Computed values

compound; space group; system; functional; remark; surface energy γ [J m-2]
orthorhombic calcium bromide; -; (0 0 1)-oriented surface, 6.5 Å thin film; PET-MAD-S 1.6 (machine-learned potential); -; 0.4
IrMoO₅; Amm2; (0 1 0)-oriented surface, 5.9 Å thin film; PET-MAD-S 1.6 (machine-learned potential); -; 1.0
wurtzite cadmium telluride; P6₃mc; (101̄0)-oriented surface, 16.2 Å thin film; DFT (r2SCAN); -; 0.2
WGeSi; I4mm; (1 1 0)-oriented surface, 6.9 Å thin film; rev-vdW-DF2; doubtful: it includes the strain energy of another functional's geometry; 2.1
TiMo; Cmmm; (0 1 0)-oriented surface, 6.9 Å thin film; EAM (force field); -; 1.8
BiSbSe3; Pnma; (100) surface, 17.4 Å film; PET-OMat-S (machine-learned potential); -; 0.0
ordered Ga₀.₅Al₀.₅N; P3m1; (112̄0)-oriented surface, 4.7 Å thin film; PET-MAD-S 1.6 (machine-learned potential); -; 2.2
InGaSb2; P3m1; (11-20) surface, 6.8 Å film; PBE+D3; doubtful: it includes the strain energy of another functional's geometry; 0.5
NaBi; P4/mmm; (110) surface, 9.6 Å film; DFT (PBE); -; 0.3
rock-salt BaTe; Fm-3m; (110) surface, 12.3 Å film; PBE+rVV10L; doubtful: it includes the strain energy of another functional's geometry; 0.6
Co2Si-type dinickel germanide; -; (0 0 1)-oriented surface, 10.9 Å thin film; PET-OMat-S (machine-learned potential); -; 1.6
Ga4AlAs5; I-4; (100) surface, 18.0 Å film; DFT (PBE); doubtful: it includes the strain energy of another functional's geometry; 0.9